Simulation summary

EV93 gives Rh2 Ta1(101) surface (I4$_{1}$/amd, no. 141) (7.6 Å thick) a DOS within ~0.2 eV of E$_{F}$ of 0.731 states/eV per atom.
optB88-vdW predicts that Ca1 Ni5 Sc4(101) surface (P4/mmm, no. 123) (12.4 Å thick) has a DOS within ~0.2 eV of E$_{F}$ of 0.728 states/eV per atom.
GGA-PBEsol predicts that Ge3 Hf1 Pd3 Sc2(110) surface (Amm2, no. 38) (3.7 Å thick) has a DOS within ~0.2 eV of E$_{F}$ of 0.684 states/eV per atom.
r²SCAN+SOC gives Bi1 P1 Sc2(11-20) surface (R-3m, no. 166) (9.5 Å thick) a DOS within ~0.2 eV of E$_{F}$ of 0.549 states/eV per atom.